A (10-11) slab of rhombohedral plutonium monosulfide [R-3m, No. 166] (outermost layer half a plane of Pu, subsurface S) was studied in DFT-r2SCAN, where its vacuum work function equals 2.53 eV.